With GGA-PBEsol, we obtain for Mo at the Zr position in Ni2Si2Zr (space group I4/mmm) (1/5 substitution) a DOS near EF (about ±0.4 eV) of 0.582 states/eV per atom.

Calculations on CoFe11 (space group P-6m2) with HSE yield a DOS near EF (about ±0.4 eV) of 0.821 states/eV per atom.

With OFR2, we obtain for Zn at the Al position in AlBaCaCu (space group R3m) (1/7 substitution) a DOS near EF (about ±0.4 eV) of 0.902 states/eV per atom.

Calculations on a neutral Au vacancy (7-fold site) in BaCa2Au2 (space group Cmc21) (30-atom cell) with vdW-DF3-opt2 yield a DOS near EF (about ±0.4 eV) of 0.739 states/eV per atom.